tetragonal TiMo2Al2(100) slab [No. 127], 10.1 Å film / HSE06 / work function 4.15 eV
monoclinic Sc6As2S [No. 12] / PBEsol / density of states within about 0.4 eV of the Fermi level 0.936 states/eV per atom / shear modulus (Hill average) 52.35 GPa / Young's modulus (Hill average) 130.5 GPa / Poisson's ratio (Hill average) 0.246 / longitudinal speed of sound in a polycrystal 6.056 km/s / transverse speed of sound in a polycrystal 3.514 km/s
chalcopyrite CuGaTe2(110) slab, 4.2 Å film / PBEsol / electron affinity 3.80 eV
CaTi2O4 [Cmcm], Cr substituting for Ti, 1 in 12 / PBEsol / density of states within about 0.4 eV of the Fermi level 0.417 states/eV per atom / spin polarisation near the Fermi level -9.11 % / net spin moment of the cell 0.710 μB / largest spin moment on one atom 2.004 μB